First-principles data

GaHf4N2 (space group P63/mmc, no. 194)
functional: r2SCAN meta-GGA
bulk modulus B_0: 181 GPa

Ni5Ge (space group Cmme, no. 67)
functional: r2SCAN meta-GGA
formation energy from the elements: -0.12 eV per atom

Ta2Ba2O7 (space group Cmcm, no. 63), temperature: 1600
functional: PET-MAD, by classical dynamics at 300 K
linear thermal expansivity at 300 K by molecular dynamics using a universal machine-learned force field: 11.8 ×10⁻⁶ K⁻¹

Fe4O5 (space group Cmcm, no. 63)
functional: the RPA on a reaction (on r2SCAN's orbitals, with some energies from r2SCAN)
remark: from its rivals
average discharge voltage to a 0.05 V cutoff vs. Li metal (RPA): 1.55 V

Sc2CaO4 (space group Pnma, no. 62)
functional: r2SCAN meta-GGA
density: 3.92 g/cm³
energy relative to competing phases: -17 meV/atom
cohesive energy: 6.76 eV per atom
experiment: density = 3.89 g/cm³

Al4Fe5Si (space group P4/mmm, no. 123)
functional: r2SCAN meta-GGA
density: 5.77 g/cm³
energy relative to competing phases: 36 meV/atom
cohesive energy: 4.46 eV per atom
total density of states (TDOS) at E_F: 0.63 per eV per atom

Pt2SnSb3 (space group P21)
functional: r2SCAN meta-GGA
shear modulus G: 36 GPa
E-modulus: 98 GPa

(131)-oriented Nb2ZrC2 surface (space group C2/c, no. 15)
functional: r2SCAN meta-GGA
surface energy σ: 2.05 J/m^2